Calculated properties

tetragonal Pt8Si (#139)
functional: DFT-r2SCAN
unscreened plasma energy of the conduction electrons: 5.88 eV
lowest principal unscreened plasma frequency: 5.69 eV
−Re(ε)/Im(ε) at a wavelength of 633 nm: 0.45
αs (opaque sample): 29 %
T_vis of a 10 nm film: 19 %
width of the hyperbolic frequency range: 0.00 eV

monoclinic Fe5Co3 (#10)
functional: DFT-r2SCAN
heat of formation: -0.2 eV atom⁻¹

Y2ScRh (Imm2)
functional: DFT-r2SCAN
elastic shear modulus: 34.4 GPa
Young's modulus: 87.0 GPa
Poisson ratio: 0.27
ρ_calc: 5.53 g/cm^3
hydrostatic bulk modulus: 61.0 GPa
universal anisotropic index: 0.24

tetragonal Ni2AgZn9 (#123)
functional: DFT-r2SCAN
reflection dip wavelength λ_dip: 550 nm
reflectance at the dip: 58 %

rhombohedral lutetium(III) hydroxide (#148)
functional: DFT-r2SCAN
NN O–H separation: 0.98 angstrom
NN Lu–O separation: 2.22 angstrom

CsCoHfS3 (P21/m)
functional: DFT-r2SCAN
cesium electric field gradient (Vzz): -10.6 ×10²¹ V/m²
asymmetry parameter of the electric field gradient at Cs: 0.55
abs(CQ) for Cs: 0.876 MHz
highest pure quadrupole resonance frequency of cesium: 0.182 MHz
cobalt electric field gradient (Vzz): 1.85 ×10²¹ V/m²
asymmetry parameter of the electric field gradient at Co: 0.41

monoclinic Ag3(AsO4)2 (#14)
functional: DFT-r2SCAN
elastic stiffness constant C46: 7.5 GPa

monoclinic Rb3Sc2NpTe6 (#12)
functional: r²SCAN+rVV10
effective mass of holes in the b direction: 0.76 m0
hole effective mass along [100]: 0.95 m0
mh* (⊥ ab plane): 8.4 m0

MgPt2 (Pnma)
functional: DFT-r2SCAN
avg. Im ε_inter for λ from 800 to 2500 nm: 55

delafossite PdCrO2
functional: r²SCAN+U
elastic stiffness constant C11: 259 GPa
elastic stiffness constant C12: 106 GPa
elastic stiffness constant C13: 134 GPa
elastic stiffness constant C33: 546 GPa
elastic stiffness constant C44: 47.3 GPa
elastic stiffness constant C14: -5.1 GPa

K3Na3NiF8 (R-3m)
functional: r²SCAN+U
magnetic moment per atom: 0.1 μB per atom

orthorhombic C4H5N (#62)
functional: r²SCAN+rVV10
CBM effective mass: 1.50 m0